Computed values

compound  symmetry  system  theory  remark  result  experiment
CdPbSe2  Pmc21  -  PET-OMAD-S (machine-learned potential)  -  lowest optical phonon frequency at Γ (imaginary shown as negative) 14.24 cm-1  -
Pb₂MgSSe₂  Cmc2₁  -  DFT (PBEsol)  doubtful  relative permittivity ε_r (electronic contribution, averaged over directions) 13.70; directionally averaged long-wavelength refractive index 3.701  -
SnZnCu₂S₄  I-42m  -  mBEEF  doubtful: it includes the strain energy of another functional's geometry  relative total energy (I-4 phase taken as zero) 3.13 meV atom⁻¹  -
Ti₃ZrF₈  R3m  -  DD-PBE0  -  computed bandgap 2.08 eV  -
MoTi5N6  P4/mmm  -  PET-OMat-S (machine-learned potential)  -  incompressibility 275 GPa  -
W₃VCN₃  Amm2  -  r2SCAN meta-GGA  -  density ρ 13.83 g/cc; mean nearest-neighbor separation 2.150 Å; a 2.798 Å; cell length b 5.701 Å; unit cell dimension c 9.880 Å; average distance from the V site to its 6 nearest neighbors 2.142 Å  -
Pd₅Ni  P-62m  -  SevenNet-l3i5 (machine-learned potential)  -  elastic stiffness c44 32.45 GPa; Voigt-Reuss-Hill Poisson ratio ν_VRH 0.383; polycrystalline longitudinal sound velocity 4.578 km s⁻¹; v_t (polycrystal) 1.997 km s⁻¹; Debye temperature (elastic) 273.6 K  -
ZrIn2Zn  I4/mmm  -  HSE06 hybrid DFT  -  formation enthalpy -0.22 eV atom⁻¹  -
Pb4ZnS3Se2  R3m  -  r2SCAN meta-GGA  without LO-TO splitting  top zone-centre optical mode 242 cm-1  -
Hf2Zr3Zn  P4/mmm  -  DFT (PBEsol)  -  electrical resistivity at 300 K 68.6 μΩ cm  -
alpha-rhombohedral B  -  +1.5% uniaxial strain along [11-20]  DFT (PBEsol)  -  computed bandgap 1.39 eV  unstrained B (phase not stated): band gap 1.55 eV (298 K)
AuNa₃C₄N₄  R3c  -  DFT (PBEsol)  -  volume 16.2 Å^3/atom  -